Computed values

| formula | system | theory | remark | result |
|---|---|---|---|---|
| α-cristobalite SiO2(101) surface with a single-silanol density of 4.9 nm⁻² | reaction O-H* + AlEt3 → O-AlEt2* + C2H6 (first ligand exchange), 1.63 nm² cell | ωB97M-V//r²SCAN+rVV10 with a CCSD(T) cluster correction | not checked against measurements | pre-reaction adsorption energy, negative when bound -1.35 eV; reaction energy from separated reactants to separated products -2.18 eV; reaction energy from separated reactants to adsorbed products, before desorption -2.54 eV; product desorption energy 0.36 eV |
| H-terminated Si(111) with one H per top-layer Si atom | etch step (*Si)3SiH + Cl2(g) → (*Si)3SiCl + HCl(g) (Cl2 replacing H), 1.15 nm² cell | HSE06-D3(BJ)//r²SCAN+rVV10 | not checked against measurements | binding energy of the reactant on the surface before reaction (negative if bound) -0.24 eV; reaction energy from the separated reactants to the separated products -2.80 eV; reaction energy from the separated reactants to the adsorbed products, before desorption -2.93 eV; E_des of the gaseous product 0.13 eV |